Simulation summary

rev-vdW-DF2 gives CH3CH(CH3)NC(CH3)NC(CH2)CH3* -> CH3C(CH2)NC(CH3)NC(CH3)CH3* + H* on δ-Ni2Si(100) with Ni termination, in the b < a < c setting (remark: this method missed its lab check) an activation barrier relative to the adsorbed reactant of 0.96 eV.
a collision-limit estimate on CCSD(T)//PBE0-D3(BJ) gives the gas-phase reaction BPh3 → BPh2 + Ph (remark: not checked against measurements) a log10(k∞,max/s⁻¹) at 200 °C of -32.9, a log10(k∞,max/s⁻¹) at 300 °C of -23.4 and a log10(k∞,max/s⁻¹) at 400 °C of -16.8.
LAK + Boltzmann transport with a constant relaxation time gives tetragonal LaRh2P2 [P4/nmm] (r2SCAN structure) (remark: the same calculation in r2SCAN missed its lab check on Hall coefficients for a constant mean free path; so anisotropic that a polycrystal's value can lie far from the mean) a low-field Hall coefficient R0 for H ∥ a at T = 295 K of 4.82 ×10⁻¹⁰ m³/C, a RH (ordinary, B → 0, B ∥ c, T = 295 K, negative if electron-like) of 3.39 ×10⁻¹⁰ m³/C and a low-field ordinary Hall constant at 295 K, averaged over field directions (positive if hole-like) of 4.35 ×10⁻¹⁰ m³/C.
LAK on r2SCAN geometries predicts that an In atom (bonded to 5 O at 2.12 to 2.25 Å) in amorphous 2:1:2 indium-gallium-zinc oxide (defect-free, quenched sample 2) (remark: such values missed their lab check, which had only other elements; a learned potential made the glass) has a ¹¹⁵In NMR quadrupolar coupling parameter C_Q of -177 MHz.
transition-state theory on optB88-vdW//r2SCAN+rVV10 gives tricarbonyl(trimethylenemethane)ruthenium adsorbed on a full inhibitor layer of isopropanol (bound by iPrOH → C3H7O* + ½ H2; 3.8 per nm²) on bare Ru(0001) surface (1.57 nm² cell) (remark: not checked against measurements; it binds more strongly between the inhibitors; with estimated vibrations) a common logarithm of k_des in s⁻¹ for the molecularly adsorbed species leaving intact at 150 °C of 11.8 and a common logarithm of k_des in s⁻¹ for the molecularly adsorbed species leaving intact at 250 °C of 12.9.
transition-state theory on rev-vdW-DF2//r2SCAN+rVV10 predicts that MoCl5 adsorbed on a full inhibitor layer of 2,2,6,6-tetramethyl-3,5-heptanedione (enol) (bound by Hthd → C11H19O2* + ½ H2; 1.3 per nm²), less one molecule per cell, on bare Mo(110) (1.54 nm² cell, gas at 10 Pa) (remark: not checked against measurements; its electronic state is in doubt; with estimated vibrations) has a log10 of the equilibrium fractional coverage by the intact molecule at 400 °C, ignoring reactions of 0.0.
HSE06 on r2SCAN geometries gives an O atom (bonded to 1 In, 1 Ga and 2 Zn; 3.89 Å from the defect) at an O vacancy (charge +2; the missing O was bonded to 1 In, 1 Ga and 2 Zn; nearest metals Zn at 2.4 Å, In at 2.5 Å, Zn at 2.7 Å, Zn at 2.9 Å and Ga at 3.0 Å) in amorphous 1:1:2 indium-gallium-zinc oxide (remark: such values missed their lab check; a learned potential made the glass; includes a lasting rearrangement of the glass) a C_Q(¹⁷O) of -2.03 MHz.
ωB97M-V//PBE0-D3(BJ) predicts that the gas-phase reaction Ni(acac)2 + HF → NiF(acac) + Hacac (acac: acetylacetonato) (remark: not checked against measurements; unsure, as CCSD(T) disagrees; spin-contaminated; a ground state's spin is unsure) has an enthalpy of reaction at 298 K of 75.1 kJ/mol, a ΔG_rxn at 298 K and 1 bar of 48 kJ/mol, a ΔG_rxn at 500 K and 1 bar of 28 kJ/mol and a ΔG_rxn at 700 K and 1 bar of 10 kJ/mol.
r²SCAN predicts that the P42/nmc tetragonal modification of ZrO2 (clamped to the polar phase's (111) plane at +1% biaxial strain, in its own lowest orientation) (remark: not checked against measurements) has a smallest of the three pseudocubic lattice parameters of 5.107 Å, a middle pseudocubic lattice parameter of 5.108 Å and a max(apc, bpc, cpc) of 5.250 Å.
ωB97X-D3(BJ) gives gaseous FeO(OH) (name: hydroxooxoiron) (remark: a ground state's spin is unsure) a charge on the Fe atom from Hirshfeld population analysis (HPA) of 0.69 e, a Hirshfeld charge on the terminal O atom bonded to the central Fe of -0.41 e, a sum of Hirshfeld atomic charges over the OH ligand of -0.28 e, a Hirshfeld spin density on Fe of 4.08, a Hirshfeld spin population on the terminal O atom bonded to the central Fe of 0.78 and a Hirshfeld ρs(OH ligand) of 0.14.
RPBE gives a single Cu adatom on clean tetragonal W2N(001) (β-Mo2N structure) (unreacted with the surface) (remark: the same calculation in r2SCAN+rVV10 missed its lab check; the surface is metastable, as it has a lower form) a −E_ads, relative to the free atom (positive for stable adsorption) of 2.90 eV.
r²SCAN gives silicon at the Σ3 (112)[1-10] symmetric tilt grain boundary in fcc iridium (substituting on the most open Ir site, one solute atom per 0.72 nm²) (remark: this method missed its lab check) an energy change on moving the solute from a substitutional site in bulk Ir to the segregation site of -0.05 eV.
r2SCAN with HSE06 band edges gives Ru at the Li position in ferroelectric lithium niobate (in the growth that favours it most, with chemical potentials relative to the elements of 0 eV for Ru and -2.89 eV for Li) (remark: not checked against measurements) a defect formation energy at the valence band maximum (q = +3) of -7.96 eV, a defect formation energy at the valence band maximum (q = +2) of -5.28 eV, a defect formation energy at the valence band maximum (q = +1) of -2.35 eV, a defect formation energy at the valence band maximum (q = -1) of 6.59 eV and a ΔHf (EF = E_VBM + Eg/2) of -0.41 eV.
ωB97M-V/SMD//B3LYP-D4 gives the second transition state in the aqueous cleavage of the Si-Si bond of Si(SiH3)2(OH)-SiH3 (a cluster model of silicon) by HF (6 further explicit waters, etchant at 1 mol/L, associative path; at this point: Si-Si breaks) a WBI of the Si–Si bond to the leaving group of 0.07, an IAO net charge q(Si) of the central atom of 1.10 e and a partial charge on the leaving silicon from intrinsic atomic orbital analysis of -0.27 e.
r2SCAN+rVV10 gives the etch step (*Ge)2(*GeH)GeH + HF(g) → (*Ge)2(*GeH)GeF + H2(g) (HF replacing H) on (100) germanium with a 2×1 dimer reconstruction and every dimer atom singly H-terminated (1.28 nm² cell) a Ge-F distance at the transition state (a bond that the reaction forms) of 2.15 Å, a H-H distance at the transition state (a bond that the reaction forms) of 0.90 Å, a scissile F–H bond length in the transition structure of 1.34 Å, a scissile Ge–H bond length in the transition structure of 1.89 Å and a lower limit on the imaginary-mode frequency νi at the saddle point of 962 cm^-1.
rev-vdW-DF2 gives CHC(ads) on NiSi(111), mixed Ni–Si termination (1.16 nm² cell) (remark: the surface itself rearranges; lies above a mixture of thinner and denser layers in rev-vdW-DF2) an electron work function at a surface coverage of 7.8 nm⁻² of 3.95 eV and a mean net charge per adsorbate from Bader analysis, coverage 7.8 per nm² of -1.83 e.
ωB97M-V/SMD//B3LYP-D4 with no outer waters gives aqueous [Hf(C3H4O3)(OH)2(H2O)3] (pentagonal bipyramidal, singlet, ligand bound by 1 alcohol O and 1 carboxyl O; ligand, in any protonation state: L-lactate) a HOMO level of -9.600 eV, an energy of the lowest unoccupied molecular orbital (which may be diffuse) of 0.618 eV, a Gibbs energy of solvation in a continuum solvent of -208.3 kJ/mol and a molecular electric dipole moment of 15.59 D.
r²SCAN gives an In atom (bonded to 4 O; to 5 O without the defect; 2.58 Å from the defect) at an O vacancy (charge +2; the missing O was bonded to 1 In, 1 Ga and 1 Zn; nearest metals In at 2.6 Å, Zn at 2.9 Å and Zn at 3.4 Å) in a-InGaZnO4 (low density, 5.24 g/cc) (remark: not checked against measurements; a learned potential made the glass; includes a lasting rearrangement of the glass; without the cell's charged background, about 0.2 eV higher per unit of positive charge; with the core hole its sign may differ) an In 1s binding energy shift without final-state effects, relative to the In average in the defect-free film of 1.02 eV and an initial-state indium 1s core-electron binding energy minus that of the same atom without the defect of 0.59 eV.
r2SCAN+rVV10 gives NF3 adsorbate on a clean AlN(10-10) substrate (coverage 1.08 per nm², intact) (remark: at best metastable, as a reacted form is lower in r2SCAN+rVV10) a substrate deformation energy E_def,sub of 0.02 eV, an E(adsorbate in adsorbed geometry) − E(relaxed free adsorbate) of 0.03 eV, an interaction energy (E_int) of the distorted fragments, adsorbate and surface of -0.59 eV, a nonlocal dispersion contribution to the adsorption energy of -0.19 eV, a change in zero-point vibrational energy on adsorption of 0.04 eV and a harmonic wavenumber of the highest-frequency adsorbate mode of 1072 cm^-1.
HSE06-D3(BJ)//r2SCAN+rVV10 gives the reaction Hf* + 4 F* + CH3CN(g) → Hf vacancy + HfF4(CH3CN)(g) at a top Hf atom (originally bonded to already come out onto the surface, 6.3 Å from its site, and has 6 F) on fluorine-terminated m-HfO2(-111) with a F surface density of 18.3 nm⁻² (in a rebuilt form of the surface, 1.31 nm² cell) (remark: not checked against measurements; the surface has many rebuilt forms, and lower ones may exist; the surface is metastable, as it has a lower form) an overall energy of reaction per atom etched of 1.85 eV.
ωB97M-V/SMD//B3LYP-D4 predicts that aq. HO2⁻ oxidation of GeH(SiH3)(OH)-SiH3 (Ge-Si bond, cluster model for SiGe) (3 further explicit waters, etchant at 1 mol/L, multistep oxidation) (remark: this method missed its lab check) has a free energy of the pre-reaction complex with respect to the isolated reactants at 25 °C of 21.5 kJ/mol, a ΔG(INT) vs. separated reactants (bond intact, 25 °C) of 7.0 kJ/mol, a Gibbs energy of the second transition state relative to the separated reactants (Ge-O forms, Ge-Si breaks and O-O breaks, 25 °C) of 34.0 kJ/mol and a ΔGPC relative to isolated reactants (T = 25 °C) of -449.4 kJ/mol.
r2SCAN+rVV10 predicts that InCl3 on an otherwise clean Cu(111) surface (coverage 1.14 per nm², intact) (remark: at best metastable, as a reacted form is lower in r2SCAN+rVV10) has a sum of the net atomic Bader charges over the adsorbate of -0.56 e and a ΔWF on adsorption of 0.44 eV.
scalar-relativistic CCSD(T) gives an isolated pair of neutral O and W atoms (lowest electronic state found, relative to the separate atoms) (remark: not checked against measurements) an energy relative to the separated atoms at R = 0.2 Å of 9266.5 eV, an energy relative to the separated atoms at R = 0.3 Å of 3680.2 eV, an energy relative to the separated atoms at R = 0.35 Å of 2451.8 eV, an energy relative to the separated atoms at R = 0.4 Å of 1682.8 eV, an energy relative to the separated atoms at R = 0.45 Å of 1191.2 eV and an energy relative to the separated atoms at R = 0.5 Å of 863.5 eV.
r2SCAN+rVV10 predicts that HfCl4 adsorbed on a full inhibitor layer of butyltrihydroxysilane (bound by Si(nBu)(OH)3 + H* → SiC4H11O2* + H2O; 2.8 per nm²), less one molecule per cell, on amorphous SiO2 with 4.1×10¹⁴ OH/cm² (1.45 nm² cell) (remark: not checked against measurements; one patch of a glass that a learned potential made; the slab has a lower form) has an adsorption energy of the intact molecule, negative when bound of -1.66 eV.
TASK on r2SCAN geometries predicts that 4H-SiC (P63mc) doped with gallium to 1.3×10²¹ cm⁻³ (2.78% of the carbon sites) (periodic array of neutral dopants, site beside 4 Si (hexagonal), at the undoped r2SCAN lattice, site symmetry 3m, no spin-orbit coupling) (remark: not checked against measurements; another form is close in energy, and other methods may prefer it; the valence band edge is ill-defined) has a theoretical mean energy of the lowest minority-spin impurity band in the gap (above the valence band edge) of 0.70 eV, a theoretical bottom of the lowest minority-spin impurity band in the gap (above the valence band edge) of 0.56 eV, a theoretical top of the lowest minority-spin impurity band in the gap (above the valence band edge) of 0.79 eV, an occupied fraction of the lowest minority-spin defect band inside the band gap of 100 %, a share on Ga of the lowest minority-spin impurity band in the gap of 32 % and a contribution from atoms neighbouring the Ga impurity to the lowest-lying minority-spin defect band in the gap of 27 %.
LAK + Landauer transport predicts that the bcc Mo(110) / 7 atomic planes of N-terminated WC-type TaN(0001) / bcc Mo(110) junction (listed from the bottom up, matched at 15:14:15 surface cells, strained by up to 0.9%, close-packed rows parallel) (remark: the same calculation in r2SCAN missed its lab check on sharp joins of pure metals; an idealized interface) has a resistance-area product of 30.2 fΩ m², a mean electron reflectivity of 97.1 % and a Landauer G/A of 0.03216 ×10¹⁵ S/m².
r²SCAN gives the O interstitial in cubic platinum dialuminide [Fm-3m] (remark: not checked against measurements) an E_f − E_f,min for O sites, Pt-rich limit bounded by zero native defect formation energy of 0.00 eV, an E_f − E_f,min for O sites, Al-rich limit bounded by zero native defect formation energy of 1.44 eV and a formation energy relative to the most stable O site, at the midpoint of the chemical potential range of 0.70 eV.
r2SCAN+rVV10 gives the etch step HBr(g) → Br (on 1 Si) + H (on 1 N) (HBr splitting its H-Br bond, starting over Si and N) on bare β-Si3N4(10-10) (1.32 nm² cell) (remark: charges from the smooth valence density) a net Bader charge on the N atom involved in the reaction at the transition state of -2.26 e, a net Bader charge on the Si atom involved in the reaction at the transition state of 2.98 e, a net Bader charge on the Br atom involved in the reaction at the transition state of -0.30 e and a net Bader charge on the H atom involved in the reaction at the transition state of 0.32 e.
r2SCAN+rVV10 gives coherently strained Co on Pt(110) (remark: this method missed its lab check on wetting; the slab's magnetism may be an artefact) an adsorption energy per atom of the first monolayer, free-atom reference (positive = exothermic) of 5.34 eV and an overlayer-to-subsurface energy difference per atom, E_sub − E_surf, for the first ML capped by one substrate layer of 0.13 eV.
ωB97M-V/SMD//B3LYP-D4 predicts that the reaction of the F⁻ anion with GeCl3–OGeH3 (model compound for GeO2) that cleaves the Ge–O linkage in water (3 further explicit waters, etchant at 1 mol/L, associative path) (remark: this method missed its lab check; in ωB97M-V/SMD it lies below a neighboring minimum, so is no barrier from that side) has a Gibbs energy of activation Δ‡G for TS1 measured from the isolated reactants (formation of the Ge-F bond, 25 °C) of 41.0 kJ/mol.
GGA-PBEsol predicts that polar orthorhombic ZrO2 (space group 29) with a cation-site Sn fraction of 6.25% (stress-free, one quasi-random Zr30Sn2O64 cell, single domain, axis 1 the long one and 3 along the polarization as counted from fluorite) (remark: not checked against measurements) has a second-order elastic constant C11 of 331 GPa, a second-order elastic constant C22 of 368 GPa, a second-order elastic constant C33 of 356 GPa, a second-order elastic constant C23 of 119 GPa, a second-order elastic constant C13 of 94 GPa and a second-order elastic constant C12 of 130 GPa.
scalar-relativistic CCSD(T) predicts that a single gas-phase pair of neutral He and Y atoms (lowest electronic state found, classical scattering by the repulsive part of the potential, by centre-of-mass energy) (remark: not checked against measurements) has a σMT(E = 100 eV) of 1.68 Å², a σMT(E = 300 eV) of 0.815 Å², a σMT(E = 1000 eV) of 0.307 Å² and a σMT(E = 3000 eV) of 0.105 Å².